Computed values

Within HSE06, D03 Fe$_3$Si (remark: doubtful: the run may have ended in a false, metastable or unconverged electronic or spin state) is found to have a density of states within about 0.4 eV of the Fermi level of 0.583 states/eV per atom and a spin polarisation near the Fermi level of -61.42 %.

The $\mathrm{Hg_{Al}}$ defect (site 3 of 4) in Al$_2$GaN$_2$As (P3m1, #156) (1-in-16 replacement) was studied in GGA-PBEsol, where its density of states within about 0.4 eV of the Fermi level equals 0.100 states/eV per atom.

CsIBr2 (R-3m) was studied in GGA-PBEsol, where its volume equals 38.6 Å³ per atom.

Within GGA-PBEsol, NiPdFe$_3$Mn (Pm, #6) (remark: doubtful: a reported test of magnetic order or of stability may not show what is said of it) is found to have a largest spin moment on one atom of 2.483 μB.

Within r²SCAN, a 2D sheet of ScSb$_3$Se$_4$Te$_2$ is found to have a lattice constant a of 4.065 Å, a lattice constant b of 7.158 Å, a mean distance to the nearest neighbour of 2.786 Å, a height between the outermost atoms of 6.875 Å and a mean distance from Sc to its 6 nearest neighbours of 2.777 Å.

A (100) film of CrRh3 (about 8 Å thick, with Pt for the outermost Cr) was studied in GGA-PBEsol, where its mean distance to the nearest neighbour equals 2.542 Å, its height between the outermost atoms equals 5.680 Å and its distance from a replaced site to the nearest atom of the rest of the film equals 2.669 Å.

Within r²SCAN, a neutral Ru vacancy (14-fold site) in V2MoRu3 (P4/mmm) (24-atom cell) is found to have a density of states within about 0.4 eV of the Fermi level of 0.898 states/eV per atom.

CoAu2AgIn (P3m1) was studied in r²SCAN, where its density of states within about 0.4 eV of the Fermi level equals 0.395 states/eV per atom, its spin polarisation near the Fermi level equals -28.02 % and its largest spin moment on one atom equals 1.980 μB.

Within r²SCAN, a 2D sheet of 4H-AgI (1-layer) is found to have an electron affinity of 3.42 eV.

WU$_2$ (I4/mmm, #139) was studied in r²SCAN, where its energy of formation equals 0.25 eV per atom.

Within rVV10, Ag$_2$TeI$_6$ (P$\bar{3}$1m, #162) is found to have a bulk modulus of 19 GPa.

The $\mathrm{In_{Cd}}$ defect in Bi$_2$CdRa$_2$ (C2/c, #15) (1-in-6 replacement) was studied in r²SCAN, where its substitution energy equals 0.44 eV.

Within r2SCAN+D3(BJ)-ATM, the (110) surface of Zr4AgZn (P4/mmm) (6.9 Å film) is found to have a surface energy of 1.97 J/m².

Within PET-OMat-S (machine-learned potential), NiPt$_8$ (I4/mmm, #139) is found to have a bulk modulus of 227 GPa.

a Ni$_4$La$_2$P$_3$(100) slab (I$\bar{4}$m2, #119) (thickness t = 7.9 Å) was studied in MACE-MPA-0 (machine-learned potential), where its surface energy equals 1.32 J/m².

Within HSE06, the $\mathrm{Al_{Si}}$ defect in Ti$_3$Si (Cmcm, #63) (1-in-8 replacement) is found to have a substitution energy of 0.80 eV.